Calculated properties

Heusler VRu2Si, P = 7.5 GPa by r2SCAN (remark: not the ground state) => lowest zone-centre optic mode frequency (negative when imaginary) 270.4 cm⁻¹
Cd2Zn2S3Se (P3m1) by r2SCAN => lowest zone-centre optic mode frequency (negative when imaginary) 28.42 cm⁻¹, average κL at 300 K 4.396 W/m-K, in-plane (⊥ c) lattice thermal conductivity at 300 K 4.895 W/m-K, mean phonon thermal conductivity κph at 300 K, excluding phonon-isotope scattering 4.495 W/m-K
CsTl2I3 (P-3m1) by PBEsol => lowest zone-centre optic mode frequency (negative when imaginary) 29.88 cm⁻¹, average high-frequency dielectric constant 4.692, direction-averaged n(0) 2.166
Au3Ag2In (P-6m2) by r2SCAN => lowest zone-centre optic mode frequency (negative when imaginary) 29.60 cm⁻¹
Sc3AlO6 (R-3) by r2SCAN => lowest zone-centre optic mode frequency (negative when imaginary) 175.1 cm⁻¹, average high-frequency dielectric constant 4.006, direction-averaged n(0) 2.002, ne − no -0.013
NbCo3Al2 (P4/mmm), P = 10 GPa by HSEsol => lowest zone-centre optic mode frequency (negative when imaginary) 152.5 cm⁻¹
Ga4Al3P3Sb4 (R3m), under +4.5% shear between [0001] and [1-100] by PBEsol => lowest zone-centre optic mode frequency (negative when imaginary) 28.89 cm⁻¹
TiNb2RuN4 (P-3m1) by SevenNet-0 (machine-learned potential) => lowest zone-centre optic mode frequency (negative when imaginary) 84.83 cm⁻¹
double perovskite NaLa2TaO6, -2.4% biaxial strain in (010), no Poisson relaxation by PBEsol => lowest zone-centre optic mode frequency (negative when imaginary) 66.31 cm⁻¹, average high-frequency dielectric constant 4.637, direction-averaged n(0) 2.153
Zn4SSeTe2 (Cm), +3% strain along the [010] axis, no transverse cell relaxation by PBEsol => lowest zone-centre optic mode frequency (negative when imaginary) 48.95 cm⁻¹
Ga4Al3NSb6 (R3m) by PET-MAD-S 1.6 (machine-learned potential) => lowest zone-centre optic mode frequency (negative when imaginary) -167.2 cm⁻¹
W2Pt3 (I4/mmm) by r2SCAN => lowest zone-centre optic mode frequency (negative when imaginary) 60.36 cm⁻¹